DFT results

| formula | symmetry | theory | result |
|---|---|---|---|
| Y3RhIr2In2Ge | Amm2 | r²SCAN | mean Bader basin volume V_Bader of Y 14.8 Å³; mean Bader basin volume V_Bader of Rh 21.6 Å³; mean Bader basin volume V_Bader of Ir 27.8 Å³; mean Bader basin volume V_Bader of In 21.6 Å³; mean Bader basin volume V_Bader of Ge 18.4 Å³ |
| intermetallic TiCoIrAl | F4̄3m, cubic | r²SCAN | mean Bader basin volume V_Bader of Ti 8.8 Å³; mean Bader basin volume V_Bader of Co 14.1 Å³; mean Bader basin volume V_Bader of Ir 25.4 Å³; mean Bader basin volume V_Bader of Al 5.4 Å³ |
| C₆H₁₁N₇O₄ | P1̄, triclinic | r2SCAN+rVV10 | mean Bader basin volume V_Bader of C 5.3 Å³; mean Bader basin volume V_Bader of H 2.5 Å³; mean Bader basin volume V_Bader of O 17.6 Å³; mean Bader basin volume V_Bader of N 14.8 Å³ |
| potassium silver manganese bromide (K₃AgMn₂Br₉) | P3̄m1, trigonal | r2SCAN+U+rVV10 | mean Bader basin volume V_Bader of K 24.3 Å³; mean Bader basin volume V_Bader of Ag 17.3 Å³; mean Bader basin volume V_Bader of Mn 11.4 Å³; mean Bader basin volume V_Bader of Br 36.9 Å³ |
| NaCeTeS | R3m, rhombohedral | r2SCAN+rVV10 | mean Bader basin volume V_Bader of Na 9.9 Å³; mean Bader basin volume V_Bader of Ce 21.6 Å³; mean Bader basin volume V_Bader of Te 47.2 Å³; mean Bader basin volume V_Bader of S 36.0 Å³ |
| Sc3RuZn2 | Cmmm | r²SCAN | mean Bader basin volume V_Bader of Sc 11.4 Å³; mean Bader basin volume V_Bader of Ru 26.6 Å³; mean Bader basin volume V_Bader of Zn 22.8 Å³ |
| Fr₂H₂Po | C2/c, monoclinic | r2SCAN+rVV10 | mean Bader basin volume V_Bader of Fr 49.0 Å³; mean Bader basin volume V_Bader of H 11.7 Å³; mean Bader basin volume V_Bader of Po 68.8 Å³ |
| intermetallic SrGa₂Sn | Pnma, orthorhombic | r²SCAN | mean Bader basin volume V_Bader of Sr 20.7 Å³; mean Bader basin volume V_Bader of Ga 25.0 Å³; mean Bader basin volume V_Bader of Sn 30.7 Å³ |
| intermetallic La₄Rh₃Ga₁₆ | P4/mmm, tetragonal | r²SCAN | mean Bader basin volume V_Bader of La 21.3 Å³; mean Bader basin volume V_Bader of Rh 20.7 Å³; mean Bader basin volume V_Bader of Ga 18.8 Å³ |
| intermetallic SrCa₃Pd | Pm, monoclinic | r²SCAN | mean Bader basin volume V_Bader of Sr 28.2 Å³; mean Bader basin volume V_Bader of Ca 31.9 Å³; mean Bader basin volume V_Bader of Pd 54.2 Å³ |
| La2MnScS5 | Cmc21 | r²SCAN | mean Bader basin volume V_Bader of La 21.0 Å³; mean Bader basin volume V_Bader of Mn 12.4 Å³; mean Bader basin volume V_Bader of Sc 10.6 Å³; mean Bader basin volume V_Bader of S 26.1 Å³ |
| intermetallic Pd₂Zn₅ | C2/c, monoclinic | r²SCAN | mean Bader basin volume V_Bader of Pd 17.3 Å³; mean Bader basin volume V_Bader of Zn 12.7 Å³ |
| Ba(IO₃)₂ | C2/c, monoclinic | r²SCAN | mean Bader basin volume V_Bader of Ba 24.2 Å³; mean Bader basin volume V_Bader of I 18.6 Å³; mean Bader basin volume V_Bader of O 16.5 Å³ |
| strontium nickel platinum germanide (Sr₂NiPt₄Ge₃) | P4̄m2, tetragonal | r²SCAN | mean Bader basin volume V_Bader of Sr 17.3 Å³; mean Bader basin volume V_Bader of Ni 13.7 Å³; mean Bader basin volume V_Bader of Pt 23.8 Å³; mean Bader basin volume V_Bader of Ge 16.1 Å³ |
| intermetallic UFeAl | Amm2, orthorhombic | r²SCAN | mean Bader basin volume V_Bader of U 21.3 Å³; mean Bader basin volume V_Bader of Fe 19.0 Å³; mean Bader basin volume V_Bader of Al 11.7 Å³ |
| intermetallic LaRu₂Ga₃ | P6/mmm, hexagonal | r²SCAN | mean Bader basin volume V_Bader of La 22.2 Å³; mean Bader basin volume V_Bader of Ru 19.1 Å³; mean Bader basin volume V_Bader of Ga 15.6 Å³ |
| strontium rhodium silicide (SrRh₄Si₄) | P4₂/nmc, tetragonal | r²SCAN | mean Bader basin volume V_Bader of Sr 16.9 Å³; mean Bader basin volume V_Bader of Rh 18.8 Å³; mean Bader basin volume V_Bader of Si 12.7 Å³ |
| calcium nickel iridium phosphide (Ca₂Ni₃IrP₄) | P4̄m2, tetragonal | r²SCAN | mean Bader basin volume V_Bader of Ca 12.0 Å³; mean Bader basin volume V_Bader of Ni 12.2 Å³; mean Bader basin volume V_Bader of Ir 19.5 Å³; mean Bader basin volume V_Bader of P 16.8 Å³ |
| zinc tin oxide (ZnSn₂O₅) | Cmcm, orthorhombic | r²SCAN | mean Bader basin volume V_Bader of Zn 9.9 Å³; mean Bader basin volume V_Bader of Sn 10.5 Å³; mean Bader basin volume V_Bader of O 14.6 Å³ |
| lanthanum vanadium boride (LaVB₄) | P6/mmm, hexagonal | r²SCAN | mean Bader basin volume V_Bader of La 18.2 Å³; mean Bader basin volume V_Bader of V 8.3 Å³; mean Bader basin volume V_Bader of B 9.0 Å³ |
| intermetallic LaMgIn₂Al | I4̄m2, tetragonal | r²SCAN | mean Bader basin volume V_Bader of La 26.5 Å³; mean Bader basin volume V_Bader of Mg 7.4 Å³; mean Bader basin volume V_Bader of In 35.7 Å³; mean Bader basin volume V_Bader of Al 20.7 Å³ |
| La3Pd4Ge4 | Immm | r²SCAN | mean Bader basin volume V_Bader of La 22.2 Å³; mean Bader basin volume V_Bader of Pd 21.6 Å³; mean Bader basin volume V_Bader of Ge 20.6 Å³ |
| lanthanum europium telluride (LaEuTe₄) | P4mm, tetragonal | r2SCAN+rVV10 | mean Bader basin volume V_Bader of La 22.4 Å³; mean Bader basin volume V_Bader of Eu 20.4 Å³; mean Bader basin volume V_Bader of Te 36.5 Å³ |
| ordered W₀.₅Mo₀.₅Rh₂ | C2/m, monoclinic | r²SCAN | mean Bader basin volume V_Bader of W 13.6 Å³; mean Bader basin volume V_Bader of Mo 12.9 Å³; mean Bader basin volume V_Bader of Rh 14.8 Å³ |
| potassium yttrium tin sulfide (K₂Y₄Sn₂S₁₁) | P4/ncc, tetragonal | r2SCAN+rVV10 | mean Bader basin volume V_Bader of K 22.8 Å³; mean Bader basin volume V_Bader of Y 14.3 Å³; mean Bader basin volume V_Bader of Sn 18.7 Å³; mean Bader basin volume V_Bader of S 33.7 Å³ |
| intermetallic TaFe₂Ir | P4/mmm, tetragonal | r²SCAN | mean Bader basin volume V_Bader of Ta 12.8 Å³; mean Bader basin volume V_Bader of Fe 11.3 Å³; mean Bader basin volume V_Bader of Ir 19.1 Å³ |
| intermetallic La₃GaAl₃ | C2/m, monoclinic | r²SCAN | mean Bader basin volume V_Bader of La 26.7 Å³; mean Bader basin volume V_Bader of Ga 28.1 Å³; mean Bader basin volume V_Bader of Al 26.5 Å³ |
| iron cobalt boride (FeCoB) | Pnma, orthorhombic | r²SCAN | mean Bader basin volume V_Bader of Fe 9.3 Å³; mean Bader basin volume V_Bader of Co 9.7 Å³; mean Bader basin volume V_Bader of B 8.2 Å³ |
| Ti2Fe2CoRhAl2 | P-4m2 | r²SCAN | mean Bader basin volume V_Bader of Ti 8.9 Å³; mean Bader basin volume V_Bader of Fe 15.8 Å³; mean Bader basin volume V_Bader of Co 17.4 Å³; mean Bader basin volume V_Bader of Rh 21.4 Å³; mean Bader basin volume V_Bader of Al 5.9 Å³ |
| YPoBr | Pmmn, orthorhombic | r2SCAN+rVV10 | mean Bader basin volume V_Bader of Y 16.3 Å³; mean Bader basin volume V_Bader of Po 49.0 Å³; mean Bader basin volume V_Bader of Br 41.9 Å³ |
| yttrium nickel aluminum germanide (YNiAl₄Ge₂) | R3̄m, rhombohedral | r²SCAN | mean Bader basin volume V_Bader of Y 16.1 Å³; mean Bader basin volume V_Bader of Ni 30.7 Å³; mean Bader basin volume V_Bader of Al 8.5 Å³; mean Bader basin volume V_Bader of Ge 33.4 Å³ |
| intermetallic Sr₃Zn₂In | Cmmm, orthorhombic | r²SCAN | mean Bader basin volume V_Bader of Sr 22.1 Å³; mean Bader basin volume V_Bader of Zn 37.4 Å³; mean Bader basin volume V_Bader of In 43.9 Å³ |